1. stepped Si(001)-(2×1) with nonrebonded SB steps, H-terminated except at the reaction site, reaction SiH3* + H* → SiH2* + H2(g) (elimination from an adsorbed fragment; the group's H leaves with the other site's H) at two neighbouring atoms of a step's edge (Si-SiH3 and Si-H), 4.73 nm² cell: transition-state theory on rev-vdW-DF2//r²SCAN+rVV10 (remark: not checked against measurements) base-10 logarithm of the barrier-crossing rate constant in s⁻¹ at 400 °C -4.5, base-10 logarithm of the barrier-crossing rate constant in s⁻¹ at 600 °C -0.4, base-10 logarithm of the barrier-crossing rate constant in s⁻¹ at 800 °C 2.1, base-10 logarithm of the barrier-crossing rate constant in s⁻¹ at 1000 °C 3.9